First-principles data

With r²SCAN+rVV10, we obtain for the ordered Ba0.5Ca0.5F2 (010) surface in No. 36 a γ_surf of 0.60 J/m^2.

Calculations on the (331) surface of Cd4TeSe3 in P-43m with r²SCAN+rVV10 yield a γ_surf of 0.54 J/m^2.

With r²SCAN+rVV10, we obtain for the (20-1) surface of Ge2AsTe4 in C2/m a γ_surf of 0.24 J/m^2.

With r²SCAN, we obtain for the rhombohedral Ni3S2 (11-23) surface (without spin polarization) a γ_surf of 0.94 J/m^2.

Calculations on the AlBeTa4 (100) surface in No. 124 with r²SCAN yield a γ_surf of 2.76 J/m^2.

With r²SCAN, we obtain for the HgMg2Se3 (010) surface in No. 9 a γ_surf of 0.37 J/m^2.

Calculations on the Ga7PdPr2 (112) surface in No. 115 with r²SCAN yield a γ_surf of 0.87 J/m^2.

With r²SCAN+U, we obtain for the (011) surface of Cr8O21 in P-1 a γ_surf of 0.34 J/m^2.